First-principles data

With LAK, we obtain for GeZrTi2O8 (Imm2) (on the lattice of HfZrTi2O8) an electron effective mass of 0.98 m_0.